Simulation summary

Compound	System	Method	Remark	Average length of the bonds undergoing the stretching vibration [Å]
(101)-oriented alpha-cristobalite SiO2 with 4.9 Q3 Si-OH surface sites per nm²	band of the O-H stretch of weakly hydrogen-bonded OH bonded to Si (the 3rd highest in wavenumber of 3 such; one mode per cell) at the reacting site after the step O-H* + HfI4 → O-HfI3* + HI, cell covering 1.6 square nanometres	rev-vdW-DF2	the product may have lower forms	0.982